Simulation summary

When BaFe2O4 (Cmc21) (transition: Néel) is calculated with r2SCAN+U fit to orders, the mean-field Néel temperature T_N from energy mapping is 1280 K, the Curie–Weiss temperature Θ_CW from exchange parameters fitted to magnetic orderings is -1296 K, the magnon band width W_mag (fit to spin configurations) is 133 meV and the spin-wave velocity (total-energy mapping) is 37.0 km/s.